DFT results

[DFT (PBEsol)] Sc3InN4 (scandium indium nitride) (I4/mmm): a = 4.516 Å, c lattice constant = 9.069 Å, crystal density = 5.490 g/cm3, average nearest-neighbor distance ⟨dNN⟩ = 2.230 Å